First-principles data

gas-phase electron-impact dissociative ionization ZrCl₄(NH₃) + e⁻ → NH₃⁺ + ZrCl₄ + 2e⁻ | CCSD(T)//ωB97X-D3(BJ) (remark: not checked against measurements) | thermochemical threshold energy at 0 K: 11.08 eV